amorphous phase of In-Ga-Zn-O with 2:1:3 cation stoichiometry, Zn atom (bonded to 5 O; 3.30 Å from the defect) at an O vacancy (charge +2; the missing O was bonded to 2 In and 1 Zn; nearest metals In at 2.3 Å, In at 2.5 Å, Zn at 2.8 Å, Ga at 2.9 Å and Ga at 3.0 Å) by r2SCAN meta-GGA (remark: not checked against measurements; a learned potential made the glass; without the cell's charged background, about 0.2 eV higher per unit of positive charge; with the core hole its sign may differ) => initial-state Zn 1s binding-energy shift (relative to its element's mean in the defect-free film) -0.10 eV, initial-state Zn 1s binding-energy shift (relative to the same atom without the defect) -0.12 eV
amorphous gallium-zinc oxide (1:5 Ga:Zn), Zn atom (bonded to 3 O and 1 H; to 4 O without the defect; 1.66 Å from the defect) at an O vacancy holding one H (charge -1; as H on metal; the missing O was bonded to 5 Zn; nearest metals Zn at 2.0 Å, Zn at 2.0 Å, Zn at 2.2 Å, Zn at 2.4 Å and Zn at 2.5 Å) by r2SCAN meta-GGA (remark: not checked against measurements; a learned potential made the glass; it may ionize in a larger cell; metals trap two of the electrons, and in HSE06 such forms are almost never as stable as charge +1; without the cell's charged background, about 0.2 eV higher per unit of positive charge; with the core hole its sign may differ) => initial-state Zn 1s binding-energy shift (relative to its element's mean in the defect-free film) 0.40 eV, initial-state Zn 1s binding-energy shift (relative to the same atom without the defect) -0.13 eV
amorphous In-Zn oxide (In:Zn = 1:3), Zn atom (bonded to 4 O; 3.83 Å from the defect) at an O vacancy (charge +2; the missing O was bonded to 2 In and 1 Zn; nearest metals In at 2.4 Å, In at 2.4 Å, Zn at 2.7 Å, Zn at 3.0 Å and Zn at 3.4 Å) by r2SCAN meta-GGA (remark: not checked against measurements; a learned potential made the glass; without the cell's charged background, about 0.2 eV higher per unit of positive charge; with the core hole its sign may differ) => initial-state Zn 1s binding-energy shift (relative to its element's mean in the defect-free film) -0.10 eV, initial-state Zn 1s binding-energy shift (relative to the same atom without the defect) -0.17 eV